| Compound | Symmetry | System | Functional | Remark | Result |
|---|---|---|---|---|---|
| GaInAg2Y4 | R-3m | neutral Ga antisite on the Y site (GaY) (14-fold site), cell size N_atoms = 32 | optPBE-vdW | - | N(E) within ~0.4 eV of E_F 0.727 states/eV per atom |
| VZrB4 | P6/mmm | Nb at the Zr position (Nb_Zr), 1 of 4 replaced | GGA-PBEsol | - | reflectance R at λ = 589 nm 46.94 %; refractive index at 589 nm 2.518; extinction coefficient κ (λ = 589 nm) 2.570; refractive index at 193 nm 2.184; extinction coefficient κ (λ = 193 nm) 1.716 |
| BiCuSrS3 | P2_1/m | - | PBEsol+D3(BJ) | doubtful | effective mass of electrons 0.47 m_e |
| Ni4Pt2Co3 | - | (100) slab, around 11 Å in thickness, indices relative to the ordered structure's axes, outermost Ni exchanged for Ru | r²SCAN | - | work function Φ 4.57 eV |
| (110)-oriented VCsSe3 surface | C222_1 | d_slab = 6.5 Å | LDA | - | calculated band gap 0.00 eV |
| ScLiNa2Cl6 | R3 | - | r²SCAN | - | unit-cell parameter a 6.718 angstrom; unit-cell edge length c 17.67 angstrom |
| Mo4Cr3WMn4Al4 | P-43m | - | r²SCAN | doubtful: the cell isn't fully relaxed | magnetic moment per atom 0.62 μB/atom |
| Pt3CaSi | I4mm | - | N12 | doubtful: it includes the strain energy of another functional's geometry | heat of formation -0.85 eV atom⁻¹ |
| Mo12PtSi3 | Pmmm | neutral Mo vacancy (site 5 of 5), 32-atom cell | r2SCAN+SOC | - | N(E) within ~0.4 eV of E_F 0.583 states/eV per atom |
| (11-20)-oriented GaCuPdLa surface | R3m | d_slab = 4.3 Å | AM05 | doubtful: it includes the strain energy of another functional's geometry | surface energy 1.30 J m-2 |
| Al4MgO7 | C2/c | neutral interstitial Al (Al_i), cell size N_atoms = 48 | PBEsol+D3 | - | total spin moment m_s of the cell 1 μB; maximum local spin moment 0.409 μB |
| LiF2H | R-3m | - | PET-MAD-S 1.6 (machine-learned potential) | - | volume 8.3 Å³/atom |
| SnSi3CGe3 | Pmm2 | Al at the Si position (AlSi) (next to 2 C), doped with 16.7% aluminum | r²SCAN | - | unit-cell parameter a 3.737 angstrom; b lattice parameter 7.586 angstrom; unit-cell edge length c 5.502 angstrom; mean dopant-site bond length (CN = 2) 2.169 angstrom; volume change per atom 0.587 % |
| (100)-oriented AlZn surface | P4/nmm | d_slab = 12.7 Å | LDA | - | work function Φ 4.28 eV |
| AlCu5Ag6 | Amm2 | - | LDA | - | N(E) within ~0.4 eV of E_F 0.312 states/eV per atom |
| (10-10)-oriented Sn4CuAuNi2 surface | P-3m1 | d_slab = 10.5 Å | GAM | - | work function Φ 4.19 eV |
| (11-20)-oriented Al3In2P5 surface | R3m | d_slab = 6.0 Å | GGA-PBEsol | - | ionization potential 5.53 eV |
| Sn6Sb2TeSe3 | P-1 | neutral Sb interstitial, 36-atom cell | HSE | - | N(E) within ~0.4 eV of E_F 0.280 states/eV per atom |
| HfSeTe | P2_1/m | - | HSE06+D3(BJ) | - | calculated E_g^dir 0.579 eV |
| Pt2TiSe3Te3 | P3m1 | Bi at the Te position (BiTe) (site 3 of 3), 1 of 12 replaced | optPBE-vdW | - | N(E) within ~0.4 eV of E_F 0.508 states/eV per atom; spin polarization P close to the Fermi level 20.38 %; total spin moment m_s of the cell 1.311 μB; maximum local spin moment 0.320 μB |
| 1T-stannic selenide | P-3m1 | Pd at the Sn position (PdSn), 1 of 9 replaced | LAK | doubtful: it includes the strain energy of another functional's geometry | substitution energy E_sub 0.31 eV |
| (010)-oriented UNa2O3 surface | C2/m | d_slab = 15.3 Å | GGA-PBEsol | - | surface energy 1.15 J m-2 |
| Cd2Ge2PBi2As | C2 | - | PET-OMat-S (machine-learned potential) | - | volume 30.0 Å³/atom |
| Ba2H3I | P-3m1 | neutral F interstitial (F_i), vs. pure elements, 24 atoms/cell | r2SCAN+D3(BJ) | doubtful: it includes the strain energy of another functional's geometry | defect formation enthalpy ΔH_f -3.04 eV |
| (010)-oriented Mo6W3Nb surface | P2_1/m | d_slab = 8.9 Å | rev-vdW-DF2 | - | work function Φ 4.96 eV |
| cinnabar (HgS) | P3221 | Ge substituting for S, 1 in 12 | r2SCAN+D3(BJ) | - | unit-cell parameter a 4.165 angstrom; unit-cell edge length c 9.502 angstrom; mean dopant-site bond length (CN = 2) 2.514 angstrom; volume change per atom 0.009 % |
| tin ditelluride (SnTe2) | R-3m | freestanding sheet, 1-layer-thick film | LDA | doubtful: it includes the strain energy of another functional's geometry | heat of formation -0.05 eV atom⁻¹ |
| Hf3MnIr2 | P4/mmm | (110) surface, 4.6 Å film | HSE03 | - | maximum local spin moment 3.957 μB |
| Cd3ZnSe2Te2 | Pmm2 | neutral Zn-on-Cd antisite (site 3 of 3), 32-atom cell, from the pure elements | SevenNet-0+D3(BJ) (machine-learned potential) | - | defect formation enthalpy ΔH_f -0.07 eV |
| Mo8VTaSi6 | C2 | neutral vanadium antisite on the Si site (next to 8 Mo and 2 Si), cell size N_atoms = 32 | vdW-DF-cx | - | N(E) within ~0.4 eV of E_F 0.692 states/eV per atom |
| BaMg6Ag2 | P4/mmm | neutral Ag vacancy, 36-atom cell, from the pure elements | GGA-PBEsol | - | defect formation enthalpy ΔH_f 0.86 eV |
| 1T-palladium diselenide | P-3m1 | neutral vacant Pd site (VPd), 27-atom cell, Se-rich growth conditions | SOGGA | doubtful: it includes the strain energy of another functional's geometry | defect formation enthalpy ΔH_f 1.53 eV |